Calculated properties

With HSE06 (relaxed in HSE06) + transition-state theory with r²SCAN prefactors, we obtain for oxygen vacancy in amorphous indium–gallium–zinc oxide (In:Ga:Zn atomic ratio 2:3:1) (174-atom model no. 8) (remark: a learned potential made the glass; not checked against measurements; corrected for the glass's own relaxation) a log10 of the defect diffusion coefficient in cm²/s at 100 °C, with the Fermi level at the CBM and trapping at charge 0 of -16.3, a log10 of the defect diffusion coefficient in cm²/s at 200 °C, with the Fermi level at the CBM and trapping at charge 0 of -13.3, a log10 of the defect diffusion coefficient in cm²/s at 300 °C, with the Fermi level at the CBM and trapping at charge 0 of -11.3 and a log10 of the defect diffusion coefficient in cm²/s at 400 °C, with the Fermi level at the CBM and trapping at charge 0 of -10.0.